DFT results

Calculations on Cd2Zn4S2TeSe3 (C2) with DFT-PBEsol yield an excess enthalpy over a mechanical mixture of C222 CdZn2STe2 and C222 CdZn2SSe2 of 7.958 meV per atom.